Task: estimate the r2SCAN+rVV10 result for a Mo atom (in Cl2MoO2; bonded to 2 O and 2 Cl, and to 2 F of the surface) of reacted MoO2Cl2 (turned into Cl2FMoO2 (with F from the slab, on F and Ti)) on fluorinated anatase TiO2(101), with 5.2 terminal F and 5.2 bridging F per nm² (coverage 0.86 per nm²) (remark: other products may be lower).
Answer: minimum Mo–O bond length 1.65 angstrom, longest Mo-O bond distance 2.04 angstrom, minimum Mo–Cl bond length 2.25 angstrom, longest Mo-Cl bond distance 2.26 angstrom, shortest Mo–F_surf bond distance 1.86 angstrom and maximum Mo–F bond distance to the substrate 2.38 angstrom